orthorhombic ZnSiN2 in Pna21, Ga substituting for Si, 25% Ga by r2SCAN+rVV10 => largest spin moment on one atom 0.154 μB
cesium hydrogen difluoride in I4/mcm by SevenNet-0 (machine-learned potential) => volume 19.3 Å³ per atom